Simulation summary

When the elementary step SiH$_2$Cl$_2$* → SiHCl$_2$* + H* on NiSi$_2$(111) (Si termination) with PF$_3$ pre-adsorbed at 1.7 per nm² (surface cell area 1.15 nm²) is calculated with harmonic transition-state theory on RPBE//rev-vdW-DF2 (remark: an adsorbed state may be short-lived), the log10 of the reverse rate constant in s⁻¹ at 300 °C, per site at unit coverages is 1.2.
We ran DD-r²SCAN on a chlorine-for-oxygen substitution neighboring a chlorine-for-oxygen substitution in alpha-Al$_2$O$_3$ (R-3c, no. 167) (most stable configuration of each charge state) (remark: not checked against measurements) and found that its relaxation volume in charge state +2 with the Fermi level at the valence band maximum is 24.7 Å³, its V$_{rel}$ (q = +2, E$_F$ = CBM) is 40.8 Å³, its formation energy shift per percent of tensile biaxial (001) strain, q = +2, at E$_F$ = E$_V$ is -411 meV/%, its strain derivative of the defect formation energy for uniaxial stress along [100] (tensile strain positive), charge state +2, E$_F$ at the VBM, minimum over defect orientations is -175 meV/% and its max. dE_f/dε over orientations (uniaxial stress ∥ [100], tensile ε > 0, q = +2, E$_F$ = E$_{VBM}$) is -124 meV/%.
When a shorted FeCAP made of (001)-oriented Pca21 ZrO$_2$ and W(110) electrodes (8 cation planes thick, bcc W strained to fit the film, abrupt single-domain model, polarization counted from cubic fluorite, with 1/2 O added for each outermost cation at its top interface, polarized toward the top interface, planes counted from the interface that the polarization points away from) is calculated with r²SCAN+rVV10 (remark: not checked against measurements), the local density of states at the Fermi energy in cation plane 7 is 0.0047 per eV per cation and the local density of states at the Fermi energy in cation plane 8 is 0.087 per eV per cation.
We ran PBEsol on Na-doped polar orthorhombic Hf$_{0.5}$Zr$_{0.5}$O$_2$ (Pca2₁) with Na on 6.25% of cation sites and charge-compensating vacancies on 4.69% of O sites (cell and ions relaxed to zero stress, single Hf$_{15}$Zr$_{15}$Na$_2$O$_{61}$ SQS cell) (remark: not checked against measurements) and found that its ε$_∞$ (mean) is 5.11.